| crystal | symmetry | system | functional | net moment [μB/atom] |
|---|---|---|---|---|
| MnMgTe₂ | P4̄m2, No. 115 | - | r2SCAN+rVV10 | 0.00 |
| Mn₂YGeC | Cmcm, No. 63 | AFM, alternating (100) planes | PBE | 0.00 |